Computed values

Within optB86b-vdW on r2SCAN geometries, Fe on Mo's site in Mo3Si (Pm-3n) (remark: not checked against measurements) is found to have a solution energy (against bulk Fe and bulk Mo) of 0.86 eV. CHOH on Br-precovered Mo(321) (6.3 Br/nm²) (simulation cell of 1.11 nm² in the surface plane) was studied in RPBE//rev-vdW-DF2 (remark: the same calculation in rev-vdW-DF2 missed its lab check on clean surfaces), where its formation energy (against CH4(g), H2O(g) and H2(g)) equals 2.30 eV and its change in adsorption energy from the clean surface (positive if weaker) equals 0.56 eV. Within r2SCAN with semicore states, an O atom (bonded to 1 In and 2 Ga at 1.84 to 2.20 Å) in amorphous In-Ga oxide (In:Ga = 2:1) (defect-free, quenched sample 6) (remark: such values missed their lab check; a learned potential made the glass) is found to have a quadrupole coupling C_Q of ¹⁷O of 5.56 MHz. Within RPBE on r2SCAN geometries, vacancy-assisted K migration in NbSi2 (P6_222, #180) (Si sublattice, paired with V_Si, rich limits at the elemental references or the onset of spontaneous vacancy formation, other compounds not considered) (remark: the same calculation in r2SCAN missed its lab check; diffusion in real samples may be far faster) is found to have an activation energy of diffusion with equilibrium vacancies (Nb-rich) of 1.74 eV and an activation energy of diffusion with equilibrium vacancies (Si-rich) of 2.53 eV. Within HSE06 on r2SCAN geometries, a Ga atom (with a share of the trapped electrons; neighbours O at 1.82, 1.84 and 1.95 Å; nearest metal In at 2.60 Å; 1.47 Å from the defect) at an O vacancy with one H 3.2 Å away (charge -1; as H on metal; the missing O was bonded to 2 In, 1 Ga and 1 Zn; the metals nearest to the vacant site are Ga at 1.5 Å, In at 1.9 Å, In at 2.1 Å, Ga at 3.7 Å and In at 3.8 Å) in amorphous In-Ga-Zn oxide (In:Ga:Zn = 4:1:1) (remark: such values missed their lab check; a learned potential made the glass; it may ionize in a larger cell; metals trap two of the electrons, and in HSE06 such forms are almost never as stable as charge +1; includes a lasting rearrangement of the glass; the sign means little, as η is near 1) is found to have a quadrupole coupling C_Q of ⁷¹Ga of 20.5 MHz and a field-gradient asymmetry η of 1. perovskite SrZrO3 with 1 Zr vacancy and 2 O vacancies in 8 formula units (lowest arrangement found, stress-free, space group P1, pseudocubic axes a ≤ b ≤ c) was studied in r2SCAN+rVV10 (remark: not checked against measurements; the perovskite cell is partly reconstructed), where its lattice constant a equals 4.021 Å, its lattice constant b equals 4.176 Å, its lattice constant c equals 4.233 Å, its volume per formula unit equals 71.05 Å³, its mean bond angle at the anions that join octahedra equals 153.3 degrees and its largest deviation of a cell angle from 90° equals 0.7 degrees. The point defect S_O in rutile SnO2 (total spin moment of 1 μB in the +1 charge state and 0 μB in the 0 charge state) was studied in HISS (remark: one charge is never the lowest (negative U); such barriers missed their lab check, and real ones can be far lower), where its classical capture barrier from the configuration-coordinate curves (electron capture at charge +1) equals 0.64 eV, its Marcus capture barrier (electron capture at charge +1) equals 0.55 eV, its classical capture barrier from the configuration-coordinate curves (hole capture at charge 0) equals 0.17 eV and its Marcus capture barrier (hole capture at charge 0) equals 0.15 eV. Within r2SCAN with semicore states, an O atom (bonded to 2 Ga and 1 Zn at 1.84 to 1.97 Å) in amorphous GaZnO_x (Ga/Zn = 5/1) (pristine, quenched model 4) (remark: such values missed their lab check; a learned potential made the glass) is found to have a quadrupole coupling C_Q of ¹⁷O of 5.62 MHz. Within r2SCAN ΔSCF, a Zn atom (neighbours O at 1.91, 1.93 and 1.98 Å; H at 1.80 Å; nearest metal Zn at 2.75 Å; 1.8 Å from the defect) at an O vacancy holding two H (charge +2; as one H on metal and a hydroxyl; the missing O was bonded to 4 Zn; nearest metals Zn at 1.7 Å, Zn at 2.0 Å, Zn at 2.2 Å, Zn at 2.6 Å and In at 3.1 Å) in amorphous InZnO_x (In/Zn = 1/5) (remark: not checked against measurements; a learned potential made the glass; includes a lasting rearrangement of the glass; without the cell's charged background, about 0.2 eV higher per unit of positive charge) is found to have a core-level Zn 2p binding-energy shift (relative to its element's mean in the defect-free film) of 0.29 eV. Within r2SCAN on HSE06 geometries, C_O–Ga_Zr in baddeleyite (ZrO2) (charge 0, spin 1/2, on the O site with 3 Zr at a mean 2.09 Å, about C1 symmetry, nucleus: Zr with 7 O at 2.05 to 2.30 Å and 1 C at 2.76 Å, 2.76 Å from the atom with the most spin) (remark: this charge is never the stable one; the isotropic part is numerically unsure by about 3 MHz; the isotropic part lacks core polarization; in a test radical the isotropic part was over 25% off the all-electron value) is found to have an isotropic ⁹¹Zr hyperfine coupling a of 12.7 MHz. Si_Ge–O_i in diamond-cubic Ge (Fd-3m, #227) (at the measured lattice, charge 0, Cs symmetry, local vibrational mode: the highest of 4, shared by the defect's O and Si) was studied in RPBE, where its harmonic wavenumber (64-site cell, one k-point) equals 957 cm-1. Within DLPNO-CCSD(T)/CBS//B3LYP-D4 plus ωB97M-V/SMD solvation, HF2⁻ attack on a SiF3-NHBH2 cluster representing SiBN with Si–N bond rupture in aqueous medium (3 added explicit waters, c(etchant) = 1 mol/L, along the associative path) (remark: this method missed its lab check; in ωB97M-V/SMD it lies below a neighboring minimum, so is no barrier from that side) is found to have a Gibbs energy of the second transition state relative to the separated reactants (H transfer, 25 °C) of 30.8 kJ/mol and a Gibbs energy of the third transition state relative to the separated reactants (Si-O forms and Si-N breaks, 25 °C) of 19.7 kJ/mol. gaseous HfOCl2 (name: dichlorooxohafnium) was studied in binary-encounter-Bethe (BEB) theory on G0W0 levels//ωB97X-D3(BJ) (remark: not checked against measurements), where its total electron-impact ionization cross section at 12 eV equals 0.0958 Å², its total electron-impact ionization cross section at 15 eV equals 1.80 Å², its total electron-impact ionization cross section at 20 eV equals 4.89 Å², its total electron-impact ionization cross section at 30 eV equals 8.78 Å², its total electron-impact ionization cross section at 50 eV equals 11.9 Å² and its total electron-impact ionization cross section at 70 eV equals 12.6 Å². The point defect Zn_Ge in rutile GeO2 (charge +1, spin 3/2, about C2h symmetry, nucleus: O with 2 Ge at 1.84 to 1.89 Å and 1 Zn at 1.95 Å, 2.53 Å from the atom with the most spin, mean of 2 alike) was studied in HSE06, where its principal ¹⁷O hyperfine value (smallest in size) equals -0.23 MHz, its principal ¹⁷O hyperfine value (middle in size) equals 0.32 MHz, its principal ¹⁷O hyperfine value (largest in size) equals -33.0 MHz and its core-polarization part of the isotropic ¹⁷O hyperfine coupling equals 9.47 MHz. GaMe3 adsorbed on bare tetragonal W2N(001), of the β-Mo2N type (coverage 0.68 per nm², intact) was studied in rev-vdW-DF2 (remark: the same calculation in r2SCAN+rVV10 missed its lab check; the surface is metastable, as it has a lower form; at best metastable, as a reacted form is lower in r2SCAN+rVV10), where its adsorption energy (negative if bound) equals -1.15 eV. CHOH on Al/Cu-terminated θ-CuAl2(101) was studied in optB88-vdW//rev-vdW-DF2 (remark: the same calculation in rev-vdW-DF2 missed its lab check), where its formation energy (against CH4(g), H2O(g) and H2(g)) equals 1.74 eV.